Computed values

A neutral selenium-site vacancy in Zn4SSeTe2 (No. 111) (32-atom cell, from the pure elements) was studied in r2SCAN, where its formation energy E_f equals 3.61 eV. Iron incorporated on the tungsten sublattice (site 1 of 2) in ordered W0.75Mo0.25Si2 (No. 65) (1 in 9) was studied in r2SCAN, where its DOS within ~0.4 eV of E_F equals 0.105 states/eV per atom, its electron spin polarization in an energy window around E_F equals 14.21 %, its M_tot per cell equals 2.023 Bohr magnetons and its maximum atom-resolved spin moment equals 1.950 Bohr magnetons. NaBi3 (No. 221) was studied in MACE-MPA-0 (machine-learned potential), where its volume equals 30.6 Å³/atom. A neutral cobalt-site vacancy in CoNiSi4 (No. 59) (24-atom cell, from the pure elements) was studied in PBEsol, where its formation energy E_f equals 3.04 eV. Within PET-MAD-S 1.6 (machine-learned potential), a zinc-blende InBi(110) slab (4.8 Å film) is found to have a surface formation energy of 0.32 J/m2. A neutral Co interstitial in Ti3Co20B6 (Fm-3m) (29-atom cell) was studied in PBE, where its largest displacement of a host atom equals 0.109 Å. Within PBEsol, As substituting for Ge in Ta6SnGe (Pm-3) (1 in 4) is found to have an a-axis lattice constant of 5.192 Å, a mean distance between the dopant and its 12 nearest neighbours of 2.894 Å and a volume change per atom of -0.122 %. Within SevenNet-l3i5 (machine-learned potential), RbKH2In2B2P4O18 (No. 1) is found to have a bulk modulus K of 53 GPa. Within r2SCAN, germanium incorporated on the aluminum sublattice in C15 CaAl2 (No. 227) (1 in 16) is found to have an energy of substitution of -0.24 eV. A 2D form of TiSSe (No. 156) (3 layers) was studied in MS2 (remark: doubtful), where its work function Φ equals 5.55 eV. Within r2SCAN, S substituting for As in chalcopyrite ZnSnAs2 (I-42d) (25% S) is found to have a c-axis lattice parameter of 12.03 Å, a mean distance between the dopant and its 4 nearest neighbours of 2.526 Å and a volume change per atom of -1.473 %. LiF2H (No. 166) was studied in PBE, where its a-axis lattice constant equals 3.042 Å and its c-axis lattice parameter equals 13.21 Å. As measured, it has a = 3.003, c = 13.186 Å (CsCl2I type). Within PBEsol, the (11-20) surface of HfZrN2 (P-6m2) (9.4 Å film) is found to have a work function Φ of 3.88 eV. Within PBEsol, a CdO(110) slab (No. 225) (5.1 Å film) (remark: doubtful: it includes the strain energy of another functional's geometry) is found to have a surface formation energy of 1.43 J/m2. When CdO (Fm-3m) is measured, the mean surface energy is 0.5 J/m² (rough surface enthalpy from heat of dissolution of powder, heat of solution calorimetry). Mn2SbBi (No. 187) was studied in PBE, where its net spin moment equals 1.69 μB per atom. ordered Cd0.25Hg0.75Te (No. 215) was studied in PBE+D3, where its E_mix (ref. HgTe and CdTe, both F-43m) equals 3.006 meV atom⁻¹.